Computed values

Formula, Space group, System, Method, Remark, CBM depth below vacuum [eV]
B5As3Sb2, C2, "(100) surface, 15.7 Å film", DFT (LDA), -, 5.1
AgAsO3(110) surface, No. 12, d_slab = 12.2 Å, DFT (LDA), -, 6.1
ordered Cs0.4Li0.6Br(010) surface, No. 12, d_slab = 6.5 Å, SOGGA, -, 1.7
Fr2AgAuCl6(100) surface, No. 139, d_slab = 14.5 Å, DFT-PBEsol, -, 5.1
BaSe2S(100) surface, No. 113, d_slab = 14.1 Å, DFT-HSE06, -, 3.7
Cs2NaTiF6(110) surface, No. 225, d_slab = 9.3 Å, DFT-r2SCAN, -, 2.1
Al5PAsSb3, R3m, "(11-20) surface, 6.3 Å film", DFT-PBEsol, -, 5.1
GeSi6C(11-20) surface, No. 160, d_slab = 3.7 Å, DFT-r2SCAN, -, 4.5
Pb4O2SBr2(010) surface, No. 12, d_slab = 8.1 Å, DFT-r2SCAN, -, 2.9
ordered Mg0.5Cd0.25Zn0.25Te(11-20) surface, No. 160, d_slab = 6.7 Å, HISS, -, 3.2
AlPSiS, No. 156, "two-dimensional (2D) nanosheet, thickness 1 layer", r²SCAN+D3(BJ)-ATM, doubtful, 4.3
YScN2(110) surface, No. 141, d_slab = 9.9 Å, DFT-r2SCAN, -, 2.1
TlCrVI6(11-20) surface, No. 149, d_slab = 14.2 Å, DFT-HSE06, -, 4.8
Cs2MnBr6(110) surface, No. 225, d_slab = 11.2 Å, DFT-r2SCAN, -, 5.9
LuInI6, No. 5, "two-dimensional (2D) nanosheet, layer count 2", PBEsol+D3, -, 4.7
TiVO4(010) surface, No. 44, d_slab = 3.8 Å, DFT-r2SCAN, doubtful, 4.6
Hf3PtS8, -, two-dimensional (2D) nanosheet, optPBE-vdW, -, 5.2
ordered Hg0.5Mg0.5Te(11-20) surface, No. 160, d_slab = 9.2 Å, DFT-PBEsol, -, 4.1
AgZnGaTe3(010) surface, No. 8, d_slab = 4.3 Å, DFT-PBEsol, -, 3.5
Sn2Ge3SeTe4, R3m, "(11-20) surface, 4.3 Å film", DFT-PBEsol, -, 4.0
Ga5NAs4, Imm2, "(100) surface, 7.7 Å film", HISS, doubtful: this k-mesh is coarse for a metal, 3.6
SrAg2Te2, P-3m1, "(10-11) surface, 10.6 Å film", DFT (LDA), -, 3.3
AuBiTe, P213, "(001) surface, 10.3 Å film", DFT-r2SCAN, -, 4.3
InAl4As3Sb2, Imm2, "(010) surface, 8.4 Å film", HSE12s, -, 4.0
ordered Cd0.75Hg0.25Se(010) surface, No. 26, d_slab = 14.9 Å, DFT-r2SCAN, -, 4.8
KIrS2(11-20) surface, No. 164, d_slab = 14.7 Å, MS-PBEl, -, 2.5
ordered Cd0.25Zn0.75Te(11-20) surface, No. 160, d_slab = 6.5 Å, HISS, -, 3.4
ordered GeSe0.25S0.25Te0.5, -, two-dimensional (2D) nanosheet, DFT-PBEsol, doubtful, 3.6
GaSe, -, "substitutional Te impurity at the Se site (site 1 of 3) in a sheet, 1 out of 18", PBEsol+D3(BJ), -, 3.7
ordered MgGe0.5Si0.5O3(010) surface, No. 14, d_slab = 5.0 Å, DFT-HSE06, -, 2.7
RbIF, -, "thin film exposing the (101) face, ca. 8 Å thick, in the ordered crystal's own setting, outermost Rb sites occupied by K", DFT-r2SCAN, -, 2.8
CsCuSe, Cmcm, "(100) surface, 8.2 Å film", DFT-r2SCAN, -, 2.2